Calculated properties

monoclinic Pb4CdTe2Se3 [#8]; PET-MAD-S 1.6 (machine-learned potential) (remark: doubtful: the cell and its end members may not have kept one structure); Pb4CdTe5–Pb4CdSe5 mixing energy (I4/m endmembers as reference) 13.91 meV/atom